Within MACE-MPA-0 (machine-learned potential), SrRu<sub>2</sub>Sn<sub>2</sub> (I4/mmm) is found to have a formation enthalpy of -0.23 eV atom⁻¹. Within rev-vdW-DF2, HfZr<sub>2</sub>TaTe<sub>8</sub> (C2/m) is found to have a formation enthalpy of -0.72 eV atom⁻¹. Within MACE-MPA-0 (machine-learned potential), copper aluminum oxide (C2) (remark: doubtful) is found to have a formation enthalpy of -2.02 eV atom⁻¹. Within BEEF-vdW, Ni<sub>3</sub>Te<sub>2</sub> (Cmcm) is found to have a formation enthalpy of -0.10 eV atom⁻¹. In<sub>2</sub>Si<sub>2</sub>S<sub>5</sub>O (Cm) was studied in r²SCAN+D3(BJ)-ATM, where its formation enthalpy equals -0.94 eV atom⁻¹. Hf2Ir2Zn (P4/mbm) was studied in r²SCAN, where its formation enthalpy equals -0.75 eV atom⁻¹. Within GGA-PBEsol, FeAg8 (I4/mmm) is found to have a formation enthalpy of 0.16 eV atom⁻¹. SnMn<sub>3</sub>STe<sub>3</sub> (P3m1) was studied in GGA-PBEsol, where its formation enthalpy equals 0.02 eV atom⁻¹. Within SevenNet-l3i5 (machine-learned potential), Zn<sub>2</sub>Hg<sub>2</sub>STe<sub>3</sub> (R3m) is found to have a formation enthalpy of -0.32 eV atom⁻¹. Ta<sub>5</sub>VPt<sub>2</sub> (P-4m2) was studied in MACE-MPA-0 (machine-learned potential), where its formation enthalpy equals -0.44 eV atom⁻¹. Cd<sub>4</sub>HgSeTe<sub>4</sub> (I4mm) was studied in r²SCAN, where its formation enthalpy equals -0.36 eV atom⁻¹. Within GGA-PBEsol, Ni<sub>3</sub>Pd (Imm2) is found to have a formation enthalpy of 0.08 eV atom⁻¹.